First-principles data

Formula  System  Method  Remark  Shortest edge of the pseudocubic cell [Å]  Middle edge of the pseudocubic cell [Å]  Longest edge of the pseudocubic cell [Å]
antipolar orthorhombic (Pbca) Hf0.5Zr0.5O2  clamped to the polar phase's (001) plane at +2% biaxial strain, in its own lowest orientation, one quasi-random Hf16Zr16O64 cell  PBEsol  not checked against measurements  4.927  5.135  5.347
tetragonal (P42/nmc) Hf0.5Zr0.5O2 with Al on 6.25% of the cation sites and compensating vacancies on 1.56% of the O sites  clamped to the polar phase's (111) plane at -1% biaxial strain, in its own lowest orientation, one quasi-random Hf15Zr15Al2O63 cell  r2SCAN+rVV10  not checked against measurements; the tetragonal cell is distorted, and is tetragonal only on average  5.049  5.072  5.187
N-doped monoclinic ZrO<sub>2</sub> (P21/c) with N on 3.12% of anion sites and charge-compensating vacancies on 1.56% of O sites  in its most stable orientation for a coherent match to the (111) plane of the polar polymorph under +2% biaxial strain, Zr<sub>32</sub>O<sub>61</sub>N<sub>2</sub> supercell  LDA  not checked against measurements  4.932  5.084  5.297
antipolar orthorhombic (Pbca) ZrO2 with Gd on 12.5% of the cation sites and Nb on 12.5% of the cation sites  stress-free, one quasi-random Zr24Gd4Nb4O64 cell  r2SCAN  not checked against measurements  5.070  5.128  5.284
P42/nmc Hf<sub>0.5</sub>Zr<sub>0.5</sub>O<sub>2</sub> containing 6.25 cation% Y, 6.25 cation% Sc and compensating vacancies on 3.12% of O sites  fully relaxed, single Hf<sub>14</sub>Zr<sub>14</sub>Y<sub>2</sub>Sc<sub>2</sub>O<sub>62</sub> SQS  HSE06  not checked against measurements; the tetragonal cell is distorted, and is tetragonal only on average  5.089  5.090  5.151
titanium-doped tetragonal-phase Hf<sub>0.5</sub>Zr<sub>0.5</sub>O<sub>2</sub> (P42/nmc), doping level 6.25% of cation sites  epitaxially strained to the (111) plane of the polar phase at 0% biaxial strain, in its own lowest-energy orientation, single Hf<sub>15</sub>Zr<sub>15</sub>Ti<sub>2</sub>O<sub>64</sub> SQS  LDA  not checked against measurements  5.014  5.024  5.119
monoclinic (P21/c) ZrO2 with Ga on 3.12% of the cation sites and Nb on 3.12% of the cation sites  stress-free, one quasi-random Zr30GaNbO64 cell  r2SCAN+rVV10  not checked against measurements  5.117  5.207  5.295
antipolar Pbca-ZrO<sub>2</sub> with 3.12% of the host cations replaced by calcium and 1.56% of the oxygen sites left vacant to compensate  epitaxially strained to the (111) plane of the polar phase at +2% biaxial strain, in its own lowest-energy orientation, single Zr<sub>31</sub>CaO<sub>63</sub> SQS  LDA  not checked against measurements  5.047  5.085  5.260
P42/nmc HfO<sub>2</sub> containing 12.5 cation% Gd, 6.25 cation% Ge and compensating vacancies on 3.12% of O sites  fully relaxed, single Hf<sub>26</sub>Gd<sub>4</sub>Ge<sub>2</sub>O<sub>62</sub> SQS  LDA  not checked against measurements; the tetragonal cell is distorted, and is tetragonal only on average  5.037  5.075  5.078
P21/c ZrO<sub>2</sub> co-doped with 6.25% La and 6.25% Ga on the cation sublattice, charge-compensated by vacancies on 3.12% of O sites  fully relaxed, single Zr<sub>28</sub>La<sub>2</sub>Ga<sub>2</sub>O<sub>62</sub> SQS  PBEsol  not checked against measurements  5.148  5.206  5.313
monoclinic (P21/c) ZrO2  clamped to the polar phase's (101) plane at +3% biaxial strain, in its own lowest orientation  LDA  not checked against measurements  4.986  5.086  5.167
P21/c HfO<sub>2</sub> with 6.25% of the cations replaced by Sn  epitaxially strained to the (111) plane of the polar phase at 0% biaxial strain, in its own lowest-energy orientation, single Hf<sub>30</sub>Sn<sub>2</sub>O<sub>64</sub> SQS  PBEsol  not checked against measurements  5.047  5.162  5.392